1. La3Ir (space group Pnma): r2SCAN states at Fermi level with spin-orbit coupling 0.97 per eV per atom, cohesive energy with spin-orbit coupling 5.01 eV/atom
2. MnPt3 (space group P63/mmc): r2SCAN states at Fermi level with spin-orbit coupling 0.84 per eV per atom, cohesive energy with spin-orbit coupling 5.09 eV/atom
3. Sc8Ta (space group I4/mmm): r2SCAN states at Fermi level with spin-orbit coupling 1.15 per eV per atom, cohesive energy with spin-orbit coupling 4.28 eV/atom
4. Ba2Pd6AgSb (space group C2/m): r2SCAN states at Fermi level with spin-orbit coupling 0.35 per eV per atom
5. ZrTa4Mo5 (space group P4/mmm): r2SCAN states at Fermi level with spin-orbit coupling 0.85 per eV per atom
6. Ti3Au2In3 (space group P-62m): r2SCAN states at Fermi level with spin-orbit coupling 0.59 per eV per atom
7. Sc6Sn2As (space group P-62m): r2SCAN states at Fermi level with spin-orbit coupling 0.86 per eV per atom
8. HfZrZn (space group I4mm): r2SCAN states at Fermi level with spin-orbit coupling 0.73 per eV per atom, cohesive energy with spin-orbit coupling 4.56 eV/atom